Task: estimate the TASK on r²SCAN+rVV10 geometries result for a shorted capacitor of polar (Pca21) Hf0.5Zr0.5O2 (001) between Mo(110) electrodes (8 cation planes thick, ordered alloy, bcc Mo strained to fit the film, abrupt single-domain model, polarization counted from cubic fluorite, with 1/6 O added for each outermost cation at its top interface, polarized away from the top interface) (remark: not checked against measurements).
Answer: shift in the top-electrode electron injection barrier, referenced to the stoichiometric interface -0.18 eV